{"compound": "ordered Hf0.5Zr1.5Au (110)", "space_group": "P4mm", "system": "9.2 Å slab", "method": "LDA", "work function φ [eV]": 3.55}
{"compound": "NbRh (110)", "space_group": "Pmma", "system": "5.1 Å slab", "method": "r2SCAN", "work function φ [eV]": 4.07}
{"compound": "SrNiAl2", "space_group": "Cmcm", "system": "(001) surface, 10.7 Å film", "method": "PBEsol", "work function φ [eV]": 3.82}
{"compound": "Nb3Ru4Al", "space_group": "P4/mmm", "system": "(110) surface, 10.8 Å film", "method": "r2SCAN", "work function φ [eV]": 4.39}